With DFT (PBEsol), we obtain for NaBiHf2O6 in R3, No. 146 a hole effective mass (harmonic mean over directions) of 2.523 m_e, a shear modulus (VRH average) of 69.56 GPa, a Young's modulus E in the Hill approximation of 175.5 GPa, a C11 of 235.5 GPa and a C12 of 94.99 GPa.
Calculations on Y5Si3C in P6_3/mcm, No. 193 (ε_[1-100] = +1.2%, uniaxial) with MACE-MPA-0 (machine-learned potential) yield a strain energy of 1.033 meV atom⁻¹ and a tension-positive uniaxial stress of 1.245 GPa.
With DFT (PBEsol), we obtain for ZnMnO3 in I4/mcm, No. 140 (remark: without LO-TO splitting) a highest-frequency Γ mode without LO–TO splitting of 919 cm^-1.
With PBE+D3(BJ), we obtain for GeSiO4 in Cmmm, No. 65 (ε_[001] = -2%, uniaxial) a calculated bandgap of 3.17 eV.
With r2SCAN+D4, we obtain for gold(I) sulfate (Au2SO4) in Fddd, No. 70 (at the lattice parameters of Ag2SO4) a calculated bandgap of 0.00 eV.
Calculations on ScGa2AlO6 in Cm, No. 8 with DFT (PBEsol) yield a crystal density of 4.735 g/cc, an avg. NN distance rNN of 1.871 Å, a lattice constant a of 12.35 Å, a unit-cell edge length b of 3.065 Å, a lattice parameter c of 5.853 Å and an angle β between the conventional lattice vectors a and c of 103.5 deg.
With PBE+D4, we obtain for Na2CuF4 in P2_1/c, No. 14 (ε_[010] = +3%, uniaxial) a largest single-site spin moment (m_max) of 0.761 μ_B.
Calculations on Ag3AuIn4N4I4 in C2, No. 5 with DFT (PBEsol) yield a mean atomic volume of 23.9 Å³ per atom.
Calculations on CoIr2NiSi4 in Pm, No. 6 (at 12 GPa) with r2SCAN meta-GGA yield a mean atomic volume of 12.3 Å³ per atom.
With r2SCAN meta-GGA, we obtain for ZrV5CN5 in P3m1 (+1% biaxial strain in the (0001) plane) a mean density of states in a window of roughly ±0.4 eV centred on EF of 0.433 states/eV per atom, a strain energy of 3.715 meV atom⁻¹ and a mean in-plane stress σ∥ (positive = tensile) of 6.453 GPa.
With PBE+D3(BJ), we obtain for W2S3Se in P3m1, No. 156 (biaxial ε∥ = -1.2%, (0001) plane) a mean atomic volume of 17.6 Å³ per atom.
With DFT (PBE), we obtain for TaNb3S8 in P2/m, No. 10 (biaxial ε∥ = -0.75%, (001) plane) a mean atomic volume of 19.6 Å³ per atom.
Calculations on In3GaO6 in R3, No. 146 with DFT (PBEsol) yield a calculated bandgap of 1.06 eV.
With DFT (PBE), we obtain for CsCl-type RhFe a mean density of states in a window of roughly ±0.2 eV centred on EF of 1.046 states/eV per atom, a mean Fermi speed of 3.043 10⁵ m/s, a spin polarization around the Fermi energy of -74.52 % and a largest single-site spin moment (m_max) of 3.069 μ_B. Measurements on RhFe (Pm-3m) find an ordered moment of 3.2 μB (CsCl type, for Fe, ferromagnetic phase, neutron diffraction).
Calculations on K2Te in Fm-3m (at 4 GPa) with GW (G0W0@LDA) yield a calculated bandgap of 4.02 eV.
Calculations on VWN2 in Amm2, No. 38 (ε_[001] = +1.5%, uniaxial) with DFT (PBEsol) yield a mean density of states in a window of roughly ±0.2 eV centred on EF of 0.492 states/eV per atom, a strain energy of 3.898 meV atom⁻¹ and a tension-positive uniaxial stress of 9.109 GPa.
With GW (G0W0@PBE), we obtain for HfSnSi2O8 in Immm, No. 71 a calculated lowest direct bandgap of 4.602 eV.
Calculations on Sn7Si3 in Imm2, No. 44 (biaxial ε∥ = -1%, (001) plane) with DFT (PBEsol) yield a maximum first-shell Sn–neighbour separation r_max of 3.223 Å and a strain along the (001) plane normal of 1.204 %.
With DFT (PBE), we obtain for Sn4S7Se in R3m (+2% uniaxial strain along [0001]) a mean atomic volume of 25.2 Å³ per atom.
Calculations on an atomically thin sheet of Ge2SSe (strained -1% along both in-plane axes) with PET-MAD-S 1.6 (machine-learned potential) (remark: doubtful: it relaxed to a cell whose proportions differ from the given one's by over 8%) yield a strain energy of 1.250 meV atom⁻¹ and an average in-plane stress (tensile positive) of -0.481 N/m.
Calculations on Si7Ge in P-43m, No. 215 (biaxial ε∥ = -2.4%, (001) plane) with GLLB-SC yield a calculated lowest direct bandgap of 0.433 eV.
Calculations on IrNi7Ge2Si6 in Pm, No. 6 (biaxial ε∥ = +3%, (001) plane) with r2SCAN+rVV10 yield a mean density of states in a window of roughly ±0.4 eV centred on EF of 0.288 states/eV per atom.
Calculations on Au3Ag2Cu2Al2 in P3m1, No. 156 with DFT-LDA yield a calculated bandgap of 0.00 eV.
With DFT (PBEsol), we obtain for W3MoO12 in P4/mmm, No. 123 (biaxial ε∥ = +0.5%, (001) plane) a strain along the (001) plane normal of -0.071 %.